Calculated properties

Q: What does DFT (r2SCAN) give for W on In's site next to interstitial O in InGaZnO4 (space group P2/m) (Ga and Zn ordered in rows, charge +3, C1 symmetry, atom: the defect's O, with 1 O and 1 W as neighbours) (remark: further local modes may be missing)?
A: The ∠O–O–W is 119 deg.